With DFT (r2SCAN), we obtain for LaHfSbO6 (space group P312) an elongation of the crystal's equilibrium form of 1, a particle flatness (Wulff model) of 1.13, a surface energy weighted by Wulff facet area fractions of 1.09 J m⁻², a formation energy at a particle size of 5 nm of -2.832 eV/atom and a Wulff shape sphericity Ψ of 0.91.

With r2SCAN+rVV10, we obtain for Sn4As3 (tin arsenide) (space group R-3m) an elongation of the crystal's equilibrium form of 1, a particle flatness (Wulff model) of 1.12, a surface area fraction of the dominant form on the equilibrium crystal shape of 26 %, a surface energy weighted by Wulff facet area fractions of 0.579 J m⁻², a formation energy at a particle size of 5 nm of 0.026 eV/atom and a Wulff shape sphericity Ψ of 0.95.

Calculations on Ba5Zn2 intermetallic (space group C2/c) with r2SCAN+rVV10 yield an elongation of the crystal's equilibrium form of 1.01, a particle flatness (Wulff model) of 1.02, a surface area fraction of the dominant form on the equilibrium crystal shape of 14 %, a surface energy weighted by Wulff facet area fractions of 0.46 J m⁻², a formation energy at a particle size of 5 nm of 0.086 eV/atom and a Wulff shape sphericity Ψ of 0.96.

Calculations on La10Bi3Te3 (lanthanum bismuth telluride) (space group P-62m) with r2SCAN+rVV10 yield an elongation of the crystal's equilibrium form of 1.01, a particle flatness (Wulff model) of 1, a surface area fraction of the dominant form on the equilibrium crystal shape of 45 %, a surface energy weighted by Wulff facet area fractions of 0.91 J m⁻², a formation energy at a particle size of 5 nm of -0.944 eV/atom and a Wulff shape sphericity Ψ of 0.95.

With DFT (r2SCAN), we obtain for Zr3NiO (space group Cmcm) an elongation of the crystal's equilibrium form of 1.03, a particle flatness (Wulff model) of 1.18, a surface area fraction of the dominant form on the equilibrium crystal shape of 25 %, a surface energy weighted by Wulff facet area fractions of 1.803 J m⁻², a formation energy at a particle size of 5 nm of -1.168 eV/atom and a Wulff shape sphericity Ψ of 0.94.

Calculations on Sc7AsS5 (space group Cmcm) with r2SCAN+rVV10 yield an elongation of the crystal's equilibrium form of 1.16, a particle flatness (Wulff model) of 1.06, a surface area fraction of the dominant form on the equilibrium crystal shape of 47 %, a surface energy weighted by Wulff facet area fractions of 1.05 J m⁻², a formation energy at a particle size of 5 nm of -1.753 eV/atom and a Wulff shape sphericity Ψ of 0.87.

Calculations on Ta3Tc intermetallic (space group P4/mmm) with DFT (r2SCAN) yield an elongation of the crystal's equilibrium form of 1, a particle flatness (Wulff model) of 1, a surface energy weighted by Wulff facet area fractions of 3.02 J m⁻², a formation energy at a particle size of 5 nm of 0.082 eV/atom and a Wulff shape sphericity Ψ of 0.96.

With DFT (r2SCAN), we obtain for Ni2Be intermetallic (space group I4/mmm) an elongation of the crystal's equilibrium form of 1, a particle flatness (Wulff model) of 1.03, a surface energy weighted by Wulff facet area fractions of 2.51 J m⁻², a formation energy at a particle size of 5 nm of -0.092 eV/atom and a Wulff shape sphericity Ψ of 0.94.

With DFT (r2SCAN), we obtain for Zr2TcRu intermetallic (space group Fm-3m) an elongation of the crystal's equilibrium form of 1, a particle flatness (Wulff model) of 1, a surface energy weighted by Wulff facet area fractions of 2.552 J m⁻², a formation energy at a particle size of 5 nm of -0.252 eV/atom and a Wulff shape sphericity Ψ of 0.98.

With r2SCAN+rVV10, we obtain for C40 HfSn2 an elongation of the crystal's equilibrium form of 1.12, a particle flatness (Wulff model) of 1, a surface area fraction of the dominant form on the equilibrium crystal shape of 44 %, a surface energy weighted by Wulff facet area fractions of 1.379 J m⁻², a formation energy at a particle size of 5 nm of -0.090 eV/atom and a Wulff shape sphericity Ψ of 0.97.

With r2SCAN+rVV10, we obtain for NbSe4 (space group P4/mcc) an elongation of the crystal's equilibrium form of 2.15, a particle flatness (Wulff model) of 1, a surface area fraction of the dominant form on the equilibrium crystal shape of 58 %, a surface energy weighted by Wulff facet area fractions of 0.29 J m⁻², a formation energy at a particle size of 5 nm of -0.560 eV/atom and a Wulff shape sphericity Ψ of 0.85.

With DFT (r2SCAN), we obtain for Pt7Ge (platinum germanide) (space group Fm-3m) (remark: with most of the surface rearranged) an elongation of the crystal's equilibrium form of 1, a particle flatness (Wulff model) of 1, a surface energy weighted by Wulff facet area fractions of 1.57 J m⁻², a formation energy at a particle size of 5 nm of 0.061 eV/atom and a Wulff shape sphericity Ψ of 0.97.

Calculations on ZrFe6Ga6 intermetallic (space group Immm) with DFT (r2SCAN) yield an elongation of the crystal's equilibrium form of 1.01, a particle flatness (Wulff model) of 1.02, a surface area fraction of the dominant form on the equilibrium crystal shape of 21 %, a surface energy weighted by Wulff facet area fractions of 1.86 J m⁻², a formation energy at a particle size of 5 nm of -0.070 eV/atom and a Wulff shape sphericity Ψ of 0.96.

Calculations on Ba2Bi intermetallic (space group I4/mmm) with DFT (r2SCAN) yield an elongation of the crystal's equilibrium form of 1.03, a particle flatness (Wulff model) of 1, a surface area fraction of the dominant form on the equilibrium crystal shape of 34 %, a surface energy weighted by Wulff facet area fractions of 0.37 J m⁻², a formation energy at a particle size of 5 nm of -0.855 eV/atom and a Wulff shape sphericity Ψ of 0.91.

Calculations on Sc6AsS3 (space group P21/m) with DFT (r2SCAN) yield an elongation of the crystal's equilibrium form of 1, a particle flatness (Wulff model) of 1.011, a surface area fraction of the dominant form on the equilibrium crystal shape of 20 %, a surface energy weighted by Wulff facet area fractions of 1.01 J m⁻², a formation energy at a particle size of 5 nm of -1.408 eV/atom and a Wulff shape sphericity Ψ of 0.92.

With DFT (r2SCAN), we obtain for wollastonite (CaSiO3) (space group P-1) an elongation of the crystal's equilibrium form of 1.14, a particle flatness (Wulff model) of 1.58, a surface area fraction of the dominant form on the equilibrium crystal shape of 32 %, a surface energy weighted by Wulff facet area fractions of 1.05 J m⁻², a formation energy at a particle size of 5 nm of -3.156 eV/atom and a Wulff shape sphericity Ψ of 0.868.